rhombohedral HfMn$_3$Rh$_3$Pd in R$\bar{3}$m, no. 166; DFT-r2SCAN; energy of formation: -0.64 eV per atom
orthorhombic LaRuF$_7$ in P2$_1$2$_1$2$_1$, no. 19; r2SCAN+rVV10; energy of formation: -3.10 eV per atom
monoclinic NiFe$_3$O$_5$F in P2$_1$, no. 4; r2SCAN+U; energy of formation: -1.73 eV per atom
rhombohedral BiB$_4$N$_4$ in R$\bar{3}$m, no. 166; vdW-DF3-opt2; energy of formation: -1.15 eV per atom
Co7TaO12 in R3; r2SCAN+U; energy of formation: -1.48 eV per atom
trigonal Gd$_3$O$_4$ in P$\bar{3}$1m, no. 162; DFT-r2SCAN; energy of formation: -3.49 eV per atom
tetragonal Cs$_3$Mn$_3$InAsF$_9$ in I$\bar{4}$2m, no. 121; DFT-r2SCAN; energy of formation: -2.64 eV per atom
tetragonal CsBO$_2$ in I4/mcm, no. 140; DFT-r2SCAN; energy of formation: -2.28 eV per atom [measured: CsBO2 (R-3c): formation enthalpy -972 kJ/mol (298 K)]
monoclinic FeCoRhSbAs$_4$ in Cc, no. 9; r2SCAN+rVV10; energy of formation: -0.30 eV per atom
cubic Sc$_4$Ni$_2$C in Fd$\bar{3}$m, no. 227; DFT-PBEsol; energy of formation: -0.43 eV per atom
tetragonal MnNbO$_4$ in I4$_1$md, no. 109; r2SCAN+U; energy of formation: -2.58 eV per atom
monoclinic MnMoO$_6$ in Pc, no. 7; DFT-r2SCAN; energy of formation: -1.50 eV per atom
monoclinic Au$_2$NbSbO$_6$ in C2/m, no. 12; r2SCANh; energy of formation: -1.47 eV per atom
tetragonal ThCr$_2$Si$_2$C in P4/mmm, no. 123; DFT-r2SCAN; energy of formation: -0.45 eV per atom
trigonal YCu$_3$O$_6$ in P31m, no. 157; DFT-r2SCAN; energy of formation: -1.47 eV per atom
orthorhombic TiVO$_4$(NO$_3$) in Imm2, no. 44; r2SCAN+rVV10; energy of formation: -1.96 eV per atom